r2SCAN gives an O atom (bonded to 1 In and 2 Ga; to 1 In, 2 Ga and 1 Zn without the defect; 2.92 Å from the defect) at interstitial H (charge -1; as H on metal; nearest metals Zn at 1.6 Å, Ga at 2.4 Å, Ga at 2.6 Å, Zn at 3.3 Å and Zn at 3.4 Å) in amorphous InGaZnO4 (cooled at 270 K/ps) (remark: such values missed their lab check; a learned potential made the glass; usually not the lowest form at this charge; includes a lasting rearrangement of the glass) a ¹⁷O quadrupole coupling constant (C_Q) of 5.71 MHz and an asymmetry parameter η of the electric field gradient tensor of 0.34.